Within transition-state theory on optB88-vdW//r2SCAN+rVV10, TiI4 adsorbed on a full inhibitor layer of butanethiol (bound by BuSH → C4H9S* + ½ H2; 5.6 per nm²) on bare (100) face of TiN (1.78 nm² cell, gas at 10 Pa) (remark: not checked against measurements; its electronic state is in doubt; the reference layer relaxed to a lower form; with estimated vibrations) is found to have a log10 of the equilibrium fractional coverage by the intact molecule, ignoring reactions (400 °C) of -10.1. Within transition-state theory on optB88-vdW//r2SCAN+rVV10, tetrakis(dimethylamido)zirconium adsorbed on a full inhibitor layer of butanethiol (bound by BuSH → C4H9S* + ½ H2; 6.1 per nm²) on bare W(110) (1.48 nm² cell, gas at 10 Pa) (remark: not checked against measurements; with estimated vibrations) is found to have a log10 of the equilibrium fractional coverage by the intact molecule, ignoring reactions (250 °C) of -9.4.